According to DFT-PBEsol, monoclinic CoNi3Si8 (C2/m) has a resistivity at 300 K of 10.8 μΩ cm.
According to DFT-r2SCAN, cubic MoZn7 (Fm-3m) has a resistivity at 300 K of 17.2 μΩ cm.
According to DFT-r2SCAN, trigonal Ta4Be2C5 (P-3m1) has a resistivity at 300 K of 32.5 μΩ cm.
At the DFT-r2SCAN level, tetragonal Nb2MoSe (P4/nmm) shows a resistivity at 300 K of 80.0 μΩ cm.
At the DFT-r2SCAN level, tetragonal ordered Mg0.75Zn0.25Au (P4/mmm) shows a resistivity at 300 K of 8.2 μΩ cm.
At the DFT-r2SCAN level, Sc3ZnAl7Ge (Cmcm) shows a resistivity at 300 K of 17.0 μΩ cm.
According to DFT-r2SCAN, MgZr3N4 (P63/mmc) has a resistivity at 300 K of 71.5 μΩ cm.
According to DFT-r2SCAN, cubic Ta3Be2GaC (Fd-3m) has a resistivity at 300 K of 137.2 μΩ cm.